Calculated properties

formula & space group & system & method & mean density of states in a window of roughly ±0.2 eV centred on E_F [states/eV per atom] & E_strained − E_unstrained [meV atom⁻¹] & uniaxial stress σ (positive in tension) [GPa] \\
\hline
W2NiAl3 & R-3m & -4.5% uniaxial strain along [0001] & OFR2 & 0.382 & 40.37 & -21.42 \\